Computed values

Ba2PbSnSe3S (space group Pm, no. 6)
functional: HSE06
calculated Eg^dir: 1.975 eV
GH: 14.81 GPa
E_VRH: 38.35 GPa
Poisson's ratio (Voigt–Reuss–Hill average): 0.294
polycrystalline longitudinal elastic wave velocity vl: 3.015 km s⁻¹
transverse sound velocity vt of the polycrystalline aggregate: 1.627 km s⁻¹

Pt2CuAl (space group I4/mmm)
functional: r2SCAN
ab-plane electron-phonon resistivity at 300 K: 5.121 μΩ-cm
phonon-limited electrical resistivity ρc at 300 K: 3.046 μΩ-cm
e-ph coupling constant: 0.172
electron MFP at 300 K: 29.02 nm

Na4GaI2Cl3 (space group Cm)
functional: r²SCAN+rVV10
E_f: -1.65 eV per atom

CaMgSe2 (space group R3m)
functional: r2SCAN
harmonic average of the effective mass of holes over crystal directions: 0.442 m0
energy relative to the R-3m phase: 81.15 meV per atom

TaNb6Zn (space group Pm-3)
functional: PBEsol
lowest optical-branch frequency at the BZ center (negative for an imaginary mode): 95.19 1/cm

Ga3AlP2Sb2 (space group Cmm2, no. 35), [001] axis strained uniaxially by +4.5%
functional: HSE06
lowest optical-branch frequency at the BZ center (negative for an imaginary mode): 73.48 1/cm

Y3Ga5O4 (space group C2)
functional: PBEsol
lowest optical-branch frequency at the BZ center (negative for an imaginary mode): -148.2 1/cm

Ga2SbP (space group P-4m2)
functional: r2SCAN
volume: 24.3 Å^3/atom

CrTiSiC3 (space group P3m1, no. 156), fixed WTiSiC3 cell
functional: MACE-MPA-0 (machine-learned potential)
lowest optical-branch frequency at the BZ center (negative for an imaginary mode): 96.30 1/cm

SnGe4Si (space group Imm2, no. 44), at a pressure of 4.5 GPa
functional: QSGW
calculated electronic band gap: 0.86 eV

CaMgGe3 (space group Pmn21)
functional: LDA
density of electronic states g(E) within roughly 0.2 eV on either side of the Fermi level: 0.142 states/eV per atom

FrK2I2Cl (space group Cm, no. 8)
functional: TM
volume: 42.8 Å^3/atom

Zr3S3Se2Te (space group P3m1, no. 156), ε_biax = -1.6% in the (0001) plane
functional: r²SCAN+D3(BJ)
lattice strain perpendicular to the (0001) planes: 0.837 %

BaCuSn3 (space group I4mm, no. 107)
functional: r²SCAN+SOC
E_f: -0.42 eV per atom

Cu2ZnSiS2Se2 (space group Fmm2, no. 42), ε_biax = -2% in the (001) plane
functional: HSE06
unit-cell parameter a: 7.413 angstrom
cell length b: 7.543 angstrom
unit-cell edge length c: 11.15 angstrom
crystal density: 4.714 g cm⁻³
average nearest-neighbor distance ⟨dNN⟩: 2.246 angstrom
shortest Zn–neighbor distance in the first coordination shell: 2.375 angstrom

SrNi2As2 (space group I4/mmm, no. 139)
functional: r2SCAN
ρλ along the c-axis: 22.48 10⁻¹⁶ Ω m²

aluminium chloride (space group R-3, no. 148), at a pressure of 3 GPa
functional: r²SCANh
calculated Eg^dir: 6.945 eV

YVCu2Te4 (space group P2/m, no. 10)
functional: HSE06
largest single-site spin moment (m_max): 2.163 μ_B

Sn2Ge2Se3Te (space group Pm, no. 6)
functional: TASK
harmonic average of the effective mass of holes over crystal directions: 0.453 m0

PdSnSb (space group F-43m)
functional: r2SCAN
crystal density: 8.199 g cm⁻³
average nearest-neighbor distance ⟨dNN⟩: 2.836 angstrom
unit-cell parameter a: 6.550 angstrom
⟨d⟩ from the Pd site to its 8 NNs: 2.836 angstrom

Sr3Sc2O5S (space group P4/mmm)
functional: PBEsol
lowest optical-branch frequency at the BZ center (negative for an imaginary mode): 17.06 1/cm
average ε∞: 4.654
orientationally averaged refractive index in the long-wavelength limit: 2.157
refractive index difference ne − no: -0.012

CaCu2Se2 (space group P-3m1, no. 164)
functional: vdW-DF-C09
harmonic average of the effective mass of holes over crystal directions: 0.290 m0

cesium hexachlorotitanate (space group P-3m1, no. 164)
functional: HSE06
calculated Eg^dir: 3.564 eV

TaMo2Pt (space group P42/mmc, no. 131)
functional: SCAN+rVV10
remark: doubtful: it includes the strain energy of another functional's geometry
E_f: -0.32 eV per atom